Computed values

Task: estimate the rev-vdW-DF2 result for NbTiMoS6 (P3m1).
Answer: energy of formation -1.25 eV/atom

Task: estimate the r2SCAN+D3(BJ) result for monoclinic C5H5FIN (P21/m, monoclinic).
Answer: mean electron mass 2.29 m_e